Simulation summary

With r2SCAN, we obtain for TiFe6Al6 (Immm) a density of 5.19 g/cm³, an energy above competing phases of -1 meV/atom, a cohesive energy of 4.47 eV/atom and a states at Fermi level of 0.36 per eV per atom.
With PBE, we obtain for Li$_3$UN$_3$ (Pm$\bar{3}$m) a volume of 12.0 Å³/atom.